Ni3Ge (I4/mmm) by r2SCAN meta-GGA => enthalpy of formation -0.20 eV atom⁻¹; vs experiment: Ni3Ge (Pm-3m): formation enthalpy -117 kJ/mol
NpAsTe (P4/nmm) by GGA-PBE => enthalpy of formation -0.66 eV atom⁻¹
CaOs2O6 (R32) by r2SCAN meta-GGA => enthalpy of formation -1.59 eV atom⁻¹
V2OBr4 (C2/c) by r2SCAN+U+rVV10 => enthalpy of formation -1.23 eV atom⁻¹